silver copper scandium sulfide AgCu2Sc3S6 [P31m]
functional: r²SCAN
volume: 19.1 Å³/atom

BiHfO6TiTl [R3m]
functional: r²SCAN
volume: 13.9 Å³/atom

LiMg2Bi2 intermetallic [C2/m]
functional: r2SCAN+rVV10
volume: 27.0 Å³/atom

LuScPdB3C3Bi [R3]
functional: r²SCAN
volume: 14.4 Å³/atom